GGA-PBE gives Ti$_3$SeS$_2$ (P$\bar{6}$m2, no. 187) (+1% strain applied along the [0001] axis) a strain energy of 1.113 meV per atom and a uniaxial stress (tension positive) of 2.439 GPa.
MACE-MPA-0 (machine-learned potential) gives Li2Mg4CoAu (R-3m) (-1.2% uniaxial strain along [0001]) a strain energy of 0.725 meV per atom and a uniaxial stress (tension positive) of -1.158 GPa.
LAK gives rock-salt scandium(III) nitride ((001) in-plane biaxial strain of +3.6%, no out-of-plane cell relaxation) a strain energy of 36.58 meV per atom and a mean in-plane stress (negative in compression) of 14.15 GPa.
GGA-PBEsol gives ScSi2TaO8 (I-4m2) (+1.5% biaxial strain in the (110) plane, other dimensions held) a strain energy of 7.675 meV per atom and a mean in-plane stress (negative in compression) of 7.909 GPa.
MACE-MPA-0 (machine-learned potential) gives PdCoFe$_2$ (Pmmm, no. 47) ((010) in-plane biaxial strain of -1.5%, no out-of-plane cell relaxation) a strain energy of 6.830 meV per atom and a mean in-plane stress (negative in compression) of -5.840 GPa.
GGA-PBEsol gives indium(II) sulfide (I4/mcm, no. 140) (+1.5% strain applied along the [110] axis) a strain energy of 0.523 meV per atom and a uniaxial stress (tension positive) of 0.494 GPa.
CHGNet 0.3.0 (machine-learned potential) predicts that BaK$_2$Si$_4$ (Ima2, no. 46) (ε$_{biax}$ = -0.75% in the (001) plane) (remark: doubtful: it relaxed to a cell whose proportions differ from the given one's by over 8%) has a strain energy of 0.235 meV per atom and a mean in-plane stress (negative in compression) of -0.174 GPa.
PET-OMAD-S+D3(BJ) (machine-learned potential) gives laitakarite (Bi$_4$Se$_3$) ((0001) in-plane biaxial strain of +1.6%, no out-of-plane cell relaxation) a strain energy of 4.510 meV per atom and a mean in-plane stress (negative in compression) of 1.579 GPa.
r²SCAN predicts that TiSiC2 (P3m1) (+2% biaxial strain in the (0001) plane, other dimensions held) has a strain energy of 12.15 meV per atom and a mean in-plane stress (negative in compression) of 8.743 GPa.
optB88-vdW predicts that AlIn$_2$PSb$_2$ (Cm, no. 8) ((001) in-plane biaxial strain of +1.6%, no out-of-plane cell relaxation) has a strain energy of 5.135 meV per atom and a mean in-plane stress (negative in compression) of 1.613 GPa.
SevenNet-0 (machine-learned potential) predicts that briartite (FeCu$_2$GeS$_4$) (-0.8% strain applied along the [001] axis) (remark: not the ground state) has a strain energy of 0.143 meV per atom and a uniaxial stress (tension positive) of -0.299 GPa.
PET-OMAD-S (machine-learned potential) gives Mo$_2$W$_3$ (Fmmm, no. 69) (ε$_{biax}$ = -2.4% in the (100) plane) a strain energy of 25.94 meV per atom and a mean in-plane stress (negative in compression) of -11.56 GPa.